{"compound": "Ag3Au2Ni3Sn4", "space_group": "#10", "method": "PW91", "remark": "doubtful: it includes the strain energy of another functional's geometry", "E_form [eV per atom]": 0.0}
{"compound": "Mg2GeSiN4", "space_group": "Pc", "method": "DFT-PBE", "remark": "doubtful: it includes the strain energy of another functional's geometry", "E_form [eV per atom]": -1.0}
{"compound": "ReW3", "space_group": "#223", "method": "RPBE", "E_form [eV per atom]": 0.0}
{"compound": "C5Ta3W3", "space_group": "#8", "method": "DFT (LDA)", "remark": "doubtful: it includes the strain energy of another functional's geometry", "E_form [eV per atom]": -0.3}
{"compound": "CN2Ti3", "space_group": "#11", "method": "SCAN", "E_form [eV per atom]": -1.7}
{"compound": "TiNbSi4", "space_group": "F222", "method": "DFT-PBEsol", "E_form [eV per atom]": -0.7}
{"compound": "ordered W0.75Mo0.25Te0.5Se1.5", "space_group": "#6", "method": "DFT-PBE", "remark": "doubtful: it includes the strain energy of another functional's geometry", "E_form [eV per atom]": -0.4}
{"compound": "Au3InO2", "space_group": "#51", "method": "DFT-PBE", "E_form [eV per atom]": -0.1}